Within LDA, P8Si3Sn3 (#174) (remark: doubtful: it includes the strain energy of another functional's geometry) is found to have a formation energy of 0.20 eV per atom.
Bi3Sr4 (#220) was studied in PBE (remark: doubtful), where its density of states within about 0.4 eV of the Fermi level equals 0.565 states/eV per atom.